First-principles data

Compound & Symmetry & System & Functional & Remark & Result \\
\hline
vitreous GeSe$_{2}$ & - & reaction Ge-Se + NH3 → Ge-NH2 + H-Se of one molecule with one Ge-Se bond, at one 2.38 Å bond picked as typical, with the attacked Ge bonded to 4 Se, and the leaving Se to 2 Ge at an angle of 80° to the bond & rev-vdW-DF2 on r2SCAN+rVV10 geometries & barely checked against measurements; a learned potential made the glass; probably about 0.2 eV too low, to judge by coupled cluster on molecules; a higher saddle may lie on the way & transition-state energy (relative to the free gas and the empty glass) 0.99 eV; activation barrier (from the molecule's lowest state beside the bond) 1.50 eV \\
oxygen vacancy (V_O) close to the interface between amorphous Y$_{2}$O$_{3}$ and amorphous SiO$_{2}$ & - & 5.3 Å into the amorphous Y2O3 from interface 1, at a site bonded to 3 Y, Fermi level at the VBM of amorphous Y2O3, against O2 molecules & HSE06 hybrid DFT & one site in one model; not checked against measurements & formation energy (charge +1) 2.18 eV; formation energy (charge 0) 6.25 eV \\
clean anatase TiO$_{2}$(101) & - & O atom (bonded to H and C, and to Ti of the surface; donating an H bond to O) of intact adsorbed acetylacetone (enol), coverage 0.86 per nm² & r2SCAN ΔSCF on r2SCAN+rVV10 geometries & - & core-level O 1s binding energy (from the vacuum level of the adsorbate-free surface, calibrated to one measured line) 539.29 eV; core-level O 1s binding-energy shift (relative to the substrate's own line) 3.71 eV; initial-state part of the O 1s shift (relative to the substrate's own line) 1.95 eV; final-state (screening) part of the O 1s shift (relative to the substrate's own line) 1.76 eV \\
aqueous oxidation of the Si-H bond of SiH-H on an edge of a ten-atom cage cut from silicon and capped with H, as on a (100) face (a cluster model of silicon) by H2SO5 & - & 3 further explicit waters, etchant at 1 mol/L, its parts already together, one-step oxidation & LC-ωPBE-D3(BJ)/SMD//B3LYP-D4 & this method missed its lab check; B3LYP-D4 and ωB97M-V disagree, so the saddle may be misplaced & Gibbs energy barrier at 25 °C (largest rise from the reactants or any minimum reached first) 153.8 kJ/mol; log10 of the Eyring rate per bond in s⁻¹ (25 °C, 1 mol/L of preassociated etchant) -14.2 \\
dangling bond of N3≡Si• type near the Si$_{3}$N$_{4}$ interface with both polar faces of Al$_{0.25}$Ga$_{0.75}$N & - & 5.1 Å into the amorphous Si3N4 from interface 2, the N face, (000-1), of Al0.25Ga0.75N against Si3N4, total charge 0, reaction: Si• + NH3 → Si-NH2 + H & RPBE & one path at one site in one model; the bonds that change differ from those named; not checked against measurements & energy of the transition state relative to the neutral dangling bond alone and NH3 in the gas 1.77 eV; energy of the final state relative to the neutral dangling bond alone and NH3 in the gas 1.77 eV \\
zinc-blende GaAs & F-43m & Se on As's site next to a vacancy of Ga, charge 0, spin 1, about Cs symmetry, nucleus: As with 3 Ga at 2.44 to 2.46 Å, with the most spin, mean of 2 alike & PBEsol on HSE06 geometries & the ground state is unsure; the isotropic part lacks core polarization; in a test radical the isotropic part was over 25% off the all-electron value & isotropic ⁷⁵As hyperfine coupling a 126 MHz; axial ⁷⁵As hyperfine coupling b (A∥ = a + 2b) 46.8 MHz \\
reaction Ir(cod)(Cp)* → Ir(cod)* + (Cp)* on Ir(100) & - & cod: 1,5-cyclooctadiene & harmonic transition-state theory on optB88-vdW//rev-vdW-DF2 & the same calculation in rev-vdW-DF2 missed its lab check on barriers; DFT didn't follow the whole path & log10 of the forward rate constant in s⁻¹ (200 °C) 10.1; log10 of the forward rate constant in s⁻¹ (300 °C) 10.5; log10 of the forward rate constant in s⁻¹ (400 °C) 10.7; log10 of the backward rate constant in s⁻¹ (300 °C, per site at unit coverages) -23.9; log10 of the reaction probability per collision from the gas (300 °C) 0.0 \\
aqueous H$_{2}$O$_{2}$ oxidation, with HCl participating, of the Si–Ge bond in a cluster mimicking SiGe (SiH(OH)$_{2}$-GeH$_{3}$) & - & 3 further explicit waters, etchant at 1 mol/L, its parts already together, multistep oxidation & PBE0-D3(BJ)/SMD//B3LYP-D4 & this method missed its lab check; ωB97M-V's barriers for Ge and SiGe are far above those from measured etch rates & Gibbs energy barrier at 25 °C (largest rise from the reactants or any minimum reached first) 71.7 kJ/mol; log10 of the Eyring rate per bond in s⁻¹ (25 °C, 1 mol/L of preassociated etchant) 0.2 \\
BCl$_{3}$ on hydroxyl-covered α-Al$_{2}$O$_{3}$ (0001) with μ1-OH and bridging OH densities of 5.1 and 5.1 nm⁻², respectively & - & coverage 0.73 per nm², intact & RPBE-D3//r2SCAN+rVV10 & not checked against measurements; at best metastable, as a reacted form is lower in r2SCAN+rVV10 & adsorption energy (negative if bound) -1.07 eV \\
polar orthorhombic (Pca21) ZrO2 with uncompensated vacancies on 1.56% of the O sites & - & (001) film at -2% biaxial strain, Zr32O63 cell, uniform polarization reversal with the polar and spacer layers swapping roles & DFT (PBEsol) & not checked against measurements & switching barrier 41.4 meV per formula unit; energy of the reversed state relative to the start, with the dopants left in place 5.0 meV per formula unit; spontaneous polarization (half the charge switched along c) 61.5 μC/cm² \\
RuCl4 adsorbed on Al-terminated RuAl(100) precovered with 5.6 Cl per nm² & - & 1.07 nm² cell & r2SCAN+rVV10//rev-vdW-DF2 & the same calculation in rev-vdW-DF2 missed its lab check on clean surfaces; the search may have missed a lower arrangement of the layer; may be bound too weakly, as this method favours another spin & adsorption energy (negative if bound) -5.19 eV; change in adsorption energy from the clean surface (positive if weaker) 1.86 eV \\
amorphous In-Zn oxide (In:Zn = 2:1) & - & 15 O atoms (those within 4 Å of the defect) at an O vacancy holding two H (charge 0; as two H on metals; the missing O was bonded to 3 In and 1 Zn; nearest metals In at 2.0 Å, In at 2.1 Å, In at 2.4 Å, Zn at 2.7 Å and In at 3.3 Å) & r2SCAN meta-GGA & not checked against measurements; a learned potential made the glass & mean initial-state O 1s binding-energy shift (relative to the same atoms without the defect) -0.07 eV \\